DFT results

Q: What does hybrid DFT (HSE06) give for Nb at the Hf position neighboring Mg at the Hf position in monoclinic HfO$_2$ (charge -2, spin 1/2, about C1 symmetry, nucleus: O with 1 Nb at 1.92 Å, 1 Mg at 2.05 Å and 1 Hf at 2.08 Å, 1.92 Å from the atom with the most spin)?
A: The Fermi contact hyperfine coupling a$_{iso}$ of ¹⁷O is 3.39 MHz, the electron–nuclear dipolar coupling constant T for ¹⁷O (A∥ = A$_{iso}$ + 2T) is -6.03 MHz, the e²qQ/h for ¹⁷O is 2.02 MHz, the quadrupolar asymmetry parameter η$_Q$ is 0.34, the spin density integrated over the atom's Voronoi cell is 0.030 electrons and the p-orbital spin population in the atom's PAW sphere is 0.003 electrons.

Task: estimate the r2SCAN on HSE06 geometries result for Si at the Al position neighboring C at the O position in alpha-Al$_2$O$_3$ (charge +1, spin 1, about C1 symmetry, nucleus: O with 4 Al at 1.86 to 1.99 Å, 2.68 Å from the atom with the most spin) (remark: in a test radical the isotropic part was over 25% off the all-electron value).
Answer: Fermi contact hyperfine coupling a$_{iso}$ of ¹⁷O -13.3 MHz and electron–nuclear dipolar coupling constant T for ¹⁷O (A∥ = A$_{iso}$ + 2T) -3.72 MHz

Q: What does hybrid DFT (HSE06) give for Mn at the Zr position in baddeleyite (ZrO$_2$) (charge -2, spin 5/2, about C1 symmetry, nucleus: O with 3 Zr at 2.10 to 2.19 Å and 1 Mn at 2.45 Å, 2.45 Å from the atom with the most spin)?
A: The Fermi contact hyperfine coupling a$_{iso}$ of ¹⁷O is -4.70 MHz, the electron–nuclear dipolar coupling constant T for ¹⁷O (A∥ = A$_{iso}$ + 2T) is -1.05 MHz, the e²qQ/h for ¹⁷O is 1.45 MHz, the quadrupolar asymmetry parameter η$_Q$ is 0.49, the spin density integrated over the atom's Voronoi cell is 0.029 electrons and the local s-channel spin population (PAW-sphere projection) is 0.003 electrons.